Q: What does DFT (r2SCAN) give for Cs$_3$NaHg$_2$F$_9$ (P$\bar{3}$m1)?
A: The Curie temperature (Tc) is 116 K, the mean-field estimate of the ordering temperature is 299 K, the Weiss temperature θ$_W$ is 270 K and the magnon bandwidth is 1260 meV.

Task: estimate the DFT (r2SCAN) result for La$_{10}$Sn$_3$Sb$_3$ (P$\bar{6}$2m).
Answer: Curie temperature (Tc) 394 K, mean-field estimate of the ordering temperature 725 K, Weiss temperature θ$_W$ 700 K and magnon bandwidth 847 meV